1. a-In-Ga-O (cation ratio In:Ga = 1:1), Ga atom (bonded to 4 O at 1.81 to 1.91 Å), quenched, defect-free, sample ID 2: LAK on r²SCAN geometries (remark: such values missed their lab check; a learned potential made the glass) C_Q(⁷¹Ga) -19.7 MHz
2. a-InGaZnO4, Ga atom (bonded to 4 O; to 5 O without the defect; 2.88 Å from the defect) at an O vacancy (charge +2; the missing O was bonded to 1 In, 2 Ga and 1 Zn; nearest metals In at 2.3 Å, Zn at 2.3 Å, Ga at 2.4 Å, Ga at 2.7 Å and Ga at 2.9 Å): HSE06 on r²SCAN geometries (remark: such values missed their lab check; a learned potential made the glass; includes a lasting rearrangement of the glass) C_Q(⁷¹Ga) 30.3 MHz